First-principles data

compound & case & method & remark & result \\
\hline
amorphous In-Ga oxide (In:Ga = 1:5) & Ga atom (bonded to 5 O; to 4 O without the defect; 2.79 Å from the defect) at interstitial H (charge -1; as a hydroxyl; nearest metals Ga at 2.4 Å, Ga at 2.6 Å, Ga at 2.7 Å, Ga at 2.7 Å and Ga at 2.8 Å) & LAK on r²SCAN geometries & such values missed their lab check; a learned potential made the glass; metals trap two of the electrons, and in HSE06 such forms are almost never as stable as charge +1 & C_Q(⁷¹Ga) -19.7 MHz \\
amorphous indium gallium zinc oxide with an atomic ratio of In:Ga:Zn = 1:4:1 & Ga atom (bonded to 4 O at 1.83 to 1.87 Å) (the 3rd highest in coupling of 3 such), undefected host, quenched structure no. 6 & r²SCAN & such values missed their lab check; a learned potential made the glass & C_Q(⁷¹Ga) -18.5 MHz; η$_{Q}$ 0.72 \\
amorphous Ga-Zn oxide (Ga:Zn = 5:1) & Ga atom (bonded to 4 O; 3.19 Å from the defect) at an O vacancy (charge 0; the missing O was bonded to 3 Ga; nearest metals Ga at 1.6 Å, Ga at 1.7 Å, Ga at 2.3 Å, Ga at 3.2 Å and Ga at 3.3 Å) & HSE06 on r²SCAN geometries & such values missed their lab check; a learned potential made the glass; includes a lasting rearrangement of the glass & C_Q(⁷¹Ga) -12.8 MHz \\
amorphous Ga-Zn oxide (Ga:Zn = 2:1) & Ga atom (with a share of the trapped electrons; neighbours O at 1.85, 1.85 and 1.89 Å; nearest metal Ga at 2.38 Å; 4.75 Å from the defect) at interstitial H (charge -1; as a hydroxyl; nearest metals Ga at 2.4 Å, Zn at 2.5 Å, Ga at 2.7 Å, Zn at 2.8 Å and Ga at 2.9 Å) & HSE06 on r²SCAN geometries & such values missed their lab check; a learned potential made the glass; metals trap two of the electrons; includes a lasting rearrangement of the glass & C_Q(⁷¹Ga) 17.0 MHz; η$_{Q}$ 0.64 \\
amorphous indium-gallium oxide (1:1 In:Ga) & Ga atom (bonded to 5 O; 3.37 Å from the defect) at an O vacancy holding one H (charge +1; as H on metal; the missing O was bonded to 2 In and 2 Ga; nearest metals Ga at 1.6 Å, In at 2.2 Å, In at 2.3 Å, Ga at 2.6 Å and Ga at 3.6 Å) & r²SCAN & such values missed their lab check; a learned potential made the glass & C_Q(⁷¹Ga) -17.9 MHz; η$_{Q}$ 0.78 \\
amorphous-phase Ga$_{2}$O$_{3}$ & Ga atom (bonded to 4 O at 1.80 to 1.85 Å) (the lower in coupling of 2 such), undefected host, quenched structure no. 6 & HSE06 on r²SCAN geometries & such values missed their lab check; a learned potential made the glass & C_Q(⁷¹Ga) -12.7 MHz \\
amorphous indium-gallium oxide (1:2 In:Ga) & Ga atom (bonded to 5 O and 1 H; to 5 O without the defect; 2.11 Å from the defect) at an O vacancy with one H 4.3 Å away (charge +1; as H on metal; the missing O was bonded to 1 In and 2 Ga; the metals nearest to the vacant site are Ga at 1.9 Å, In at 2.0 Å, Ga at 2.3 Å, In at 2.9 Å and Ga at 3.5 Å) & LAK on r²SCAN geometries & such values missed their lab check; a learned potential made the glass & C_Q(⁷¹Ga) -20.2 MHz \\
amorphous indium gallium zinc oxide with an atomic ratio of In:Ga:Zn = 3:2:1 & Ga atom (bonded to 4 O; 3.06 Å from the defect) at an O vacancy with one H 2.3 Å away (charge -1; as H on metal; the missing O was bonded to 2 In and 2 Ga; the metals nearest to the vacant site are In at 1.8 Å, Ga at 2.2 Å, In at 2.4 Å, Ga at 2.4 Å and In at 2.8 Å) & LAK on r²SCAN geometries & such values missed their lab check; a learned potential made the glass; metals trap two of the electrons, and in HSE06 such forms are almost never as stable as charge +1 & C_Q(⁷¹Ga) 23.8 MHz \\